{"formula": "NaV2AsO8", "sg": "C2/m", "xc": "r²SCAN shifted to the HSE06 gap", "photon energy at which the direct absorption coefficient reaches 1 μm⁻¹ [eV]": 4.34, "calculated absorption edge offset above E_g [eV]": 0.35, "photon energy at which the direct absorption coefficient reaches 10 μm⁻¹ [eV]": 4.82, "direct contribution to the absorption coefficient at 589 nm [per μm]": 0.00, "limiting efficiency of a 0.5-micrometre-thick solar cell based on the direct absorption spectrum [%]": 0.0}
{"formula": "scandium iron platinum silicide (Sc2FePt3Si4)", "sg": "P-4m2", "xc": "DFT-r2SCAN", "largest magnetic moment from the spin density integrated over an atomic sphere [μ_B]": 2.21}